- pre-reactive complex in the gas-phase reaction of Si(OCH3)3(CH2CH2CH3) with C6H5OH to give Si(OCH3)2(OC6H5)(CH2CH2CH3) and CH3OH, singlet; second reactant: a molecular model of a phenolic hydroxyl; surface modeled: an oxidised carbon mask, or a resist: ωB97M-V//ωB97X-D3(BJ) (remark: not checked against measurements) enthalpy at 298 K relative to the separated reactants -39.8 kJ/mol
- pre-reactive complex for the protonolysis reaction BCl3 + N2H4 → BCl2NHNH2 + HCl in the gas phase, multiplicity: singlet: PBE0-D3(BJ)//ωB97X-D3(BJ) (remark: not checked against measurements) enthalpy at 298 K relative to the separated reactants -131.0 kJ/mol
- intermediate of the gas-phase silylation Rh(cod)Cp + SiH4 → Rh(SiH3)(cod) + CpH, singlet, whose only reacting bonds are the old Rh-C and the new Rh-Si; cod: 1,5-cyclooctadiene: PBE0-D3(BJ)//ωB97X-D3(BJ) (remark: not checked against measurements) enthalpy at 298 K relative to the separated reactants 71.4 kJ/mol
- the reactant complex of the gas-phase reaction CH3C(O)OH + Si(NH2)4 → NH3 + Si(NH2)3(OC(O)(CH3)), singlet; second reactant: a molecular model of an amino group; surface modeled: silicon nitride: ωB97M-V//ωB97X-D3(BJ) (remark: not checked against measurements) enthalpy at 298 K relative to the separated reactants -45.6 kJ/mol
- initial complex formed between RhCl(PF3) and NH3 in the gas phase before the oxidative-addition step that yields RhH(NH2)Cl(PF3), 2S+1 = 3: ωB97M-V//ωB97X-D3(BJ) (remark: not checked against measurements) enthalpy at 298 K relative to the separated reactants -91.5 kJ/mol
- reactant complex of the gas-phase ligand exchange Ni(tmeda)Cl2 + AlH(CH3)2 → NiH(tmeda)Cl + Al(CH3)2Cl, triplet; tmeda: tetramethylethylenediamine: r²SCAN-D4//ωB97X-D3(BJ) (remark: not checked against measurements) enthalpy at 298 K relative to the separated reactants -91.9 kJ/mol
- product-side complex on the gas-phase ligand-exchange pathway from MoF6 + Al(CH3)3 to Mo(CH3)F5 + Al(CH3)2F, multiplicity: singlet: ωB97M-V//ωB97X-D3(BJ) (remark: not checked against measurements) enthalpy at 298 K relative to the separated reactants -198.4 kJ/mol
- the product complex of the gas-phase ligand exchange TaF5 + AlCl3 → TaClF4 + AlCl2F, singlet: PBE0-D3(BJ)//ωB97X-D3(BJ) (remark: not checked against measurements) enthalpy at 298 K relative to the separated reactants -132.8 kJ/mol
- the reactant complex of the gas-phase protolysis Rh(acac)(cod) + N2H4 → Rh(NH2NH)(cod) + Hacac, singlet; Hacac: acetylacetone (enol), acac: acetylacetonate, cod: 1,5-cyclooctadiene: r²SCAN-D4//ωB97X-D3(BJ) (remark: not checked against measurements) enthalpy at 298 K relative to the separated reactants -28.9 kJ/mol
- NbCl5·CH3CH(CH3)OH adduct preceding gas-phase protolysis to Nb(CH3CH(CH3)O)Cl4 and HCl, multiplicity: singlet: PW6B95-D3(BJ)//ωB97X-D3(BJ) (remark: not checked against measurements) enthalpy at 298 K relative to the separated reactants -84.9 kJ/mol
- product complex of the gas-phase ligand exchange SiH2Cl2 + Al(N(CH3)2)3 → SiH2ClN(CH3)2 + Al(N(CH3)2)2Cl, multiplicity: singlet: ωB97M-V//ωB97X-D3(BJ) (remark: not checked against measurements) enthalpy at 298 K relative to the separated reactants -187.7 kJ/mol
- intermediate of the gas-phase ligand exchange Pt(MeCp)(CH3)3 + AlH3 → PtH(MeCp)(CH3)2 + AlH2(CH3), singlet spin state, old bonds retained alongside the new: r²SCAN-D4//ωB97X-D3(BJ) (remark: not checked against measurements) enthalpy at 298 K relative to the separated reactants -53.9 kJ/mol